Calculations on HfW2ZrSi4 (hafnium tungsten zirconium silicide) (space group Pm, monoclinic) with MACE-MPA-0 (machine-learned potential) yield a lowest zone-centre optic mode frequency (negative when imaginary) of 72.02 cm⁻¹.

Calculations on Cu4AlSn intermetallic (space group F-43m, cubic) with GGA-PBEsol yield a formation energy of 0.0 eV per atom.

With evGW0@PBEsol, we obtain for HfZr2Se3S3 (space group P1, triclinic) a computed band-gap energy of 1.5 eV.

With HSE, we obtain for KZrF5 (potassium zirconium fluoride) (space group Immm, orthorhombic) ((001) in-plane biaxial strain of -1%) a computed band-gap energy of 8.3 eV.